First-principles data

Q: What does r2SCAN+D3(BJ) give for a neutral Si-on-C antisite (site 2 of 2) in Si6GeC5 (space group P31m) (36-atom cell, from the pure elements) (remark: doubtful: it includes the strain energy of another functional's geometry)?
A: The formation energy E_f is 2.10 eV.

Q: What does PBE give for monoclinic S6SeSn4Te (space group Cm, #8)?
A: The ΔE_f is -0.30 eV/atom.

Task: estimate the PBE result for the (010) surface plane of orthorhombic chromium titanium zirconium nitride (CrTiZrN3) (space group Imm2, #44) (6.6 Å film).
Answer: ⟨d_NN⟩ 2.097 Å, slab thickness between the outermost nuclei 4.488 Å and minimum interatomic distance 2.021 Å

Task: estimate the PBEsol result for cubic ordered K0.5Na0.5 (space group Pm-3m, #221) (remark: doubtful).
Answer: mixing enthalpy (reference states: K and Na, both in space group Im-3m) 15.56 meV per atom

Q: What does GFN1-xTB (tight binding) give for B substituting for C (BC) in orthorhombic CGeSi2 (space group Pmn21, #31) (12.5% B)?
A: The near-Fermi-level density of states (DOS, window half-width ≈ 0.4 eV) is 0.084 states/eV per atom.

In experiments on bulk TaAl (phase not stated), the band gap is 0 eV (metallic, no gap).
Q: What does PBE give for rhombohedral Ta-Al compound TaAl (11-20) (space group R-3m, #166) (7.3 Å film)?
A: The calculated band-gap energy is 0.00 eV.

Q: What does vdW-DF-C09 give for cuprite-structure Ag2O (111) (10.7 Å film)?
A: The VBM depth below vacuum is 4.96 eV.

Task: estimate the PBEsol result for As substituting for Si (AsSi) in trigonal strontium silicide (SrSi2) (space group P-3m1, #164) (1 in 18).
Answer: near-Fermi-level density of states (DOS, window half-width ≈ 0.4 eV) 0.267 states/eV per atom

Task: estimate the PBEsol result for a freestanding sheet of Ge6Pb2S3Se5.
Answer: electron affinity (EA) 3.93 eV

Q: What does optB88-vdW give for hexagonal tantalum tungsten sulfide (TaWS4) (space group P-6m2, #187)?
A: The near-Fermi-level density of states (DOS, window half-width ≈ 0.4 eV) is 0.339 states/eV per atom.

Task: estimate the revPBE+D3(BJ) result for the (10-10) surface of Mg3Cd (space group P63/mmc) (10.9 Å film) (remark: doubtful: it includes the strain energy of another functional's geometry).
Answer: surface energy γ 0.98 J m-2

Q: What does PBE+D3(BJ) give for rhombohedral GaInSSe (space group R3m, #160)?
A: The direction-averaged hole mass m_h (harmonic mean) is 0.215 m₀.